Calculated properties

BaZrN<sub>2</sub>O<sub>8</sub> (P-3m1)
functional: SevenNet-l3i5 (machine-learned potential)
bulk modulus: 91 GPa